Q: What does r²SCAN give for a near-interface Si vacancy bearing 4 H atoms in the Si4O5N2/Si(001) stack (1.0 Å into the Si from interface 1) (remark: one site in one model; not checked against measurements)?
A: The binding energy (positive if bound) relative to 4 separate atoms of interstitial H 5.5 Å into the Si (Fermi level at the VBM of Si) is 5.93 eV, the binding energy (positive if bound) relative to 4 separate atoms of interstitial H 5.5 Å into the Si (Fermi level at mid-gap of Si) is 7.62 eV and the binding energy (positive if bound) relative to 4 separate atoms of interstitial H 5.5 Å into the Si (Fermi level at the CBM of Si) is 7.88 eV.